Task: estimate the r2SCAN+rVV10//rev-vdW-DF2 result for the reaction of adsorbed Zn(C<sub>2</sub>H<sub>5</sub>) with adsorbed H to form adsorbed Zn and adsorbed C<sub>2</sub>H<sub>6</sub> on Ru(0001) (remark: the same calculation in rev-vdW-DF2 missed its lab check).
Answer: activation barrier with respect to the separately adsorbed reactants 1.35 eV

Task: estimate the optB88-vdW//rev-vdW-DF2 result for CH<sub>2</sub>CCH<sub>2</sub>* + O* -> CH<sub>2</sub>CCH* + OH* on Mo (111) (remark: the same calculation in rev-vdW-DF2 missed its lab check).
Answer: activation barrier with respect to the separately adsorbed reactants 1.07 eV